Calculated properties

Compound; System; Functional; Remark; Harmonic O-H stretch wavenumber [cm-1]; O-H bond length [Å]; Bader charge of H [e]
hydrogen interstitial in a-InGaZnO4; charge: -1, species: hydroxyl, metal neighbors of O: Ga 1.96 Å, Zn 2.03 Å, In 2.48 Å, H to next O: 1.8 Å; DFT-r2SCAN; "a learned potential made the glass; this method's wavenumbers just missed their lab check"; 3346; 0.983; 0.59